Computed values

r2SCAN+U predicts that ordered CaLaFeSn₀.₈₇₅Si₀.₁₂₅O₆ [P1, No. 1] has a formation enthalpy of -2.72 eV/atom.

hybrid DFT (HSE06) gives Mg₃K₂SiP₄ [C222, No. 21] a formation enthalpy of -0.63 eV/atom.

r2SCANh predicts that Zn₁₅CaGe₁₆O₄₈ [R3, No. 146] has a formation enthalpy of -1.82 eV/atom.

optB86b-vdW predicts that GeSe [Cmcm, No. 63] has a formation enthalpy of -0.22 eV/atom. When GeSe (Pnma) is measured, the formation enthalpy is -0.261 eV/atom (298.15 K, fluorine combustion calorimetry).

DFT (PBEsol) gives Al₃VHf₂ [R3̄m, No. 166] a formation enthalpy of -0.37 eV/atom.

hybrid DFT (HSE06) predicts that LaTiO2N [I212121] has a formation enthalpy of -2.84 eV/atom.

r2SCAN+rVV10 gives Cu2ZnGeTe4 [I-4] a formation enthalpy of -0.21 eV/atom.

DFT (r2SCAN) predicts that Ag5Ga2 [C2/c] has a formation enthalpy of 0.01 eV/atom.

r2SCAN+rVV10 predicts that ordered Mg₀.₆Cd₀.₄Se [I4̄m2, No. 119] has a formation enthalpy of -1.16 eV/atom.

DFT (r2SCAN) gives Er₄P₃I [P6₃/mmc, No. 194] a formation enthalpy of -1.67 eV/atom.

r2SCAN+rVV10 predicts that GaCu₂Y₃ [P3̄m1, No. 164] has a formation enthalpy of -0.37 eV/atom.

DFT (PBEsol) gives SbO(PO4) [C2/c] a formation enthalpy of -1.82 eV/atom.

r2SCAN+rVV10 predicts that InPt₃Mg₂ [P4/mmm, No. 123] has a formation enthalpy of -0.75 eV/atom.

DFT (r2SCAN) predicts that CuHf₂Ge₂ [C2/m, No. 12] has a formation enthalpy of -0.60 eV/atom.

DFT (r2SCAN) predicts that RuTi₁₅N₈ [Imm2, No. 44] has a formation enthalpy of -1.38 eV/atom.

DFT (r2SCAN) gives Cu2ZnGeTe2S2 [Pmn21] a formation enthalpy of -0.37 eV/atom.

DFT (PBEsol) predicts that Zr5Sn3O [P63/mcm] has a formation enthalpy of -1.14 eV/atom.

DFT (r2SCAN) gives PbSnO3 [I4/m] a formation enthalpy of -1.51 eV/atom.

r2SCAN+D4 gives 1T-NbTe₂ a formation enthalpy of -0.52 eV/atom.

DFT (r2SCAN) predicts that TiZrGe [I4/mmm, No. 139] has a formation enthalpy of -0.83 eV/atom.

r2SCAN0 predicts that GaBi₇Ag₈F₃₂ [C2/m, No. 12] has a formation enthalpy of -2.18 eV/atom.

r2SCAN+rVV10 predicts that Tl2HgSnTe4 [I-42m] has a formation enthalpy of -0.29 eV/atom.

DFT (r2SCAN) gives Pd8Au3 [C2/m] a formation enthalpy of -0.05 eV/atom.

hybrid DFT (HSE06) predicts that BaRbP [Pnma, No. 62] has a formation enthalpy of -0.78 eV/atom.

r2SCAN+rVV10 gives ScRbO₂ [R3̄m, No. 166] a formation enthalpy of -3.01 eV/atom.

r2SCAN+rVV10 gives NiMnSi₂ [P2₁, No. 4] a formation enthalpy of -0.41 eV/atom.

r2SCAN+rVV10 predicts that ordered Mg₀.₅Zn₀.₅S [I4̄2d, No. 122] has a formation enthalpy of -1.29 eV/atom.

r2SCAN+rVV10 predicts that Ca4Ta6O19 [I23] has a formation enthalpy of -3.23 eV/atom.

hybrid DFT (HSE06) gives chalcopyrite InLiSe₂ a formation enthalpy of -1.01 eV/atom.

DFT (r2SCAN) predicts that AcLiN [P4/nmm, No. 129] has a formation enthalpy of -0.64 eV/atom.

r2SCAN+rVV10 predicts that NbCsN₂ [I4̄2d, No. 122] has a formation enthalpy of -1.06 eV/atom.

DFT (r2SCAN) predicts that Cu₃BiO₆ [Cmmm, No. 65] has a formation enthalpy of -0.72 eV/atom.